{"formula": "Y2SiSe", "sg": "R-3m, #166", "case": "neutral missing selenium atom (V_{Se}), μ_Se at the Se-rich limit", "xc": "r2SCAN+rVV10", "ΔEf [eV]": 5.0}
{"formula": "InMgCuTe3", "sg": "Cm, #8", "case": "neutral missing tellurium atom (V_{Te}), μ_Te at the Te-rich limit", "xc": "HSE06", "ΔEf [eV]": 2.2}